DFT results

Crystal  Symmetry  System  Functional  Remark  Calculated energy band gap [eV]  experiment
tetragonal CsPbBr3  -  -3% strain along [001], no Poisson relaxation  r²SCAN+D3(BJ)  -  2.18  -
Mn2Ir3Ge  P63/mmc  -  HSE12s  not the ground state  0.00  -
Mo3Ru4Ti  I4/mmm  -  HSE06  -  0.00  -
PbS  R3m  -  HISS  -  2.22  PbS (Fm-3m): band gap 0.41 eV (bulk)
C16H6S6  C2/c  at 1.5 gigapascals  HSE06+D3(BJ)  -  1.96  -
Si7C  Pmm2  -  r²SCAN  -  0.00  -
HfTi3O8  Cm  +2% biaxial strain in the (100) plane, other dimensions held  PBE0  -  4.46  -
AuNiF6  P-3  -  HSE06  -  0.00  -
NaAgTa2N4  P1  at 2 GPa  PBEsol  -  1.34  -
Ta2CrGe3C6  P3m1  -  HSE06  -  0.00  -
K3MnO4  I-42m  -  HSE06  -  3.80  -
Li4CaBi2  R-3m  -  HSE06  -  0.99  -